We ran r2SCAN on Gd5O4(SeO3)2Br3 (space group C2/m) and found that its mean atomic volume is 17 Å³ per atom.
When ZrSnF8 (space group Cmmm) is calculated with r2SCAN+rVV10, the mean atomic volume is 13 Å³ per atom.
We ran r2SCAN on Cs3TlPb4 (space group Cmcm) and found that its mean atomic volume is 51 Å³ per atom.
When Hf2As3PS4 (space group R3m) is calculated with r2SCAN+rVV10, the mean atomic volume is 24 Å³ per atom.
When Gd2CrO4 (space group Cmce) is calculated with r2SCAN+U, the mean atomic volume is 13 Å³ per atom.
We ran PBE on UMn4P2 (space group P42/mnm) and found that its mean atomic volume is 13 Å³ per atom.
When Cs2CuP (space group Cmcm) is calculated with r2SCAN, the mean atomic volume is 33 Å³ per atom.
When Ru(CN)2 (space group P-31m) is calculated with r2SCAN, the mean atomic volume is 13 Å³ per atom.